Calculated properties

At the TPSS level, HfIr5Al4 (space group P4/mmm) (+2.25% uniaxial strain along [001]) shows an atomic volume of 14.4 Å³ per atom.
At the PBEsol level, LaRuVSi2 (space group I-4m2) shows an atomic volume of 17.4 Å³ per atom.